Simulation summary

[r2SCAN meta-GGA] tetragonal ordered Mg2Ge0.25Si0.75O4 in No. 115: average volume per atom = 9.5 Å³/atom
[PBEsol+DMFT at 600 K with a fixed double counting] rhombohedral Mo6TiS8 in No. 148, double counting: fixed, bands: pbesol, kelvin: 600: relative DMFT spectral weight of the magnetic ions at the poorer gap edge (taken as 0 for no gap or a gap set by a wide band) = 0.00 %
[r2SCAN+rVV10] hexagonal Mg3BO6H3 in No. 187: mass per unit volume = 1.74 g cm⁻³, energy above the lowest-energy combination of other phases = 171 meV atom⁻¹, energy of cohesion = 4.93 eV atom⁻¹
[r2SCAN meta-GGA] orthorhombic Nb8Si in No. 63: average volume per atom = 17.6 Å³/atom
[r2SCAN+rVV10] FeScGeSe5 in P-1: average volume per atom = 25.0 Å³/atom
[r2SCAN meta-GGA] orthorhombic GaAg3SrSe4 in No. 62: average volume per atom = 26.5 Å³/atom
[r2SCAN meta-GGA] HfMnSi in Pnma: elastic shear modulus = 105 GPa, E = 251 GPa
[r2SCAN+rVV10] Y4TiF16 in P21: bulk modulus B = 49 GPa
[r2SCAN meta-GGA] Nb6Mn6BeSi3As2 in P3: E_form = -0.52 eV atom⁻¹
[r2SCAN meta-GGA] monoclinic Cu6Pt3Pd in No. 11: elastic shear modulus = 56 GPa, E = 154 GPa
[r2SCAN+rVV10] MgZnNiPtS4 in P4/nmm: mass per unit volume = 6.07 g cm⁻³, energy above the lowest-energy combination of other phases = 171 meV atom⁻¹, energy of cohesion = 4.11 eV atom⁻¹, density of states at the Fermi energy = 0.22 per eV per atom
[r2SCAN+U+rVV10] monoclinic Cu2O5Se in No. 15: E_form = -0.73 eV atom⁻¹
[r2SCAN meta-GGA] monoclinic Ba2C in No. 14: average volume per atom = 36.0 Å³/atom
[r2SCAN+U] monoclinic VFe2O5 in No. 9: largest altermagnetic band splitting = 0.20 eV, average AM spin splitting = 0.026 eV, energy gain of the most stable altermagnetic configuration over the lowest non-altermagnetic one = 29.1 meV per magnetic atom
[GGA-PBEsol] tetragonal MnCrTiC in No. 129 (remark: the magnetic order is undecided): maximum atomic magnetic moment μ_max = 1.33 Bohr magnetons, μ0M = 0.00 T, absolute DOS spin polarization at EF = 0.00 %
[r2SCAN+U] orthorhombic VAl2BeO6 in No. 62 (remark: the magnetic order is undecided): net magnetization = 0.10 Bohr magnetons per atom
[r2SCAN+DMFT at 600 K with a fixed double counting] hexagonal VSrO3 in No. 194, double counting: fixed, bands: r2scan, kelvin: 600: relative DMFT spectral weight of the magnetic ions at the poorer gap edge (taken as 0 for no gap or a gap set by a wide band) = 0.00 %
[r2SCAN meta-GGA] MoO in P-1: mass per unit volume = 7.90 g cm⁻³, energy above the lowest-energy combination of other phases = 75 meV atom⁻¹, energy of cohesion = 5.74 eV atom⁻¹
[r2SCAN+rVV10] monoclinic WSnO3 in No. 14: mass per unit volume = 8.17 g cm⁻³, energy above the lowest-energy combination of other phases = 60 meV atom⁻¹, energy of cohesion = 5.93 eV atom⁻¹, density of states at the Fermi energy = 0.15 per eV per atom
[r2SCAN+U] h-ScFeO3 (10-10) surface: surface energy per unit area = 1.30 J m⁻²
[r2SCAN meta-GGA] trigonal RuBiSrO6 in No. 149: bulk modulus B = 92 GPa
[r2SCAN meta-GGA] tetragonal Al2RuSi in No. 129: maximum atomic magnetic moment μ_max = 0.49 Bohr magnetons, μ0M = 0.00 T, absolute DOS spin polarization at EF = 0.00 %, ferromagnetic stabilization energy relative to the lowest competing magnetic order = -11 meV per magnetic atom
[r2SCAN meta-GGA] Ag2Zn2O5 in C2: E_form = -0.77 eV atom⁻¹
[r2SCAN+rVV10] Ga3SbAs2 in I222: net magnetization = 0.00 Bohr magnetons per atom